Calculated properties

thermal ALD of Mo on Mo(111) from MoH2Cp2, then O3, then H2, doses: 10 Pa for 2 s then 100 Pa for 10 s then 100 Pa for 10 s, with 5 s purges / a mean-field microkinetic model on optB88-vdW//rev-vdW-DF2 (worse than guessing on published processes) (remark: this model missed its lab check; the precursor already loosens a ligand as it lands; the model has no sink for the precursor's carbon, so any that stays limits growth; saturation is unsure, as dense layers rebuild the surface; self-limited growth) / net growth per cycle (GPC) of Mo at 400 °C: 1.9 atoms/nm²
thermal ALD of MoSi2 on Mo/Si-terminated tetragonal MoSi2(110) from Mo((CH3)3CN)2(N(CH3)2)2, then Si3H8, doses: 10 Pa for 2 s then 100 Pa for 10 s, with 5 s purges / a mean-field microkinetic model on rev-vdW-DF2 (worse than guessing on published processes) (remark: this model missed its lab check; growth from the precursor alone may be false; the model has no sink for the precursor's carbon, so any that stays limits growth; saturation is unsure, as dense layers rebuild the surface; no growth of MoSi2, with solid C favoured; that may be false, as this functional puts deposition too far uphill; not yet steady) / net growth per cycle (GPC) of Mo at 400 °C: 0.0090 atoms/nm² / net growth per cycle (GPC) of Si at 400 °C: 0.018 atoms/nm²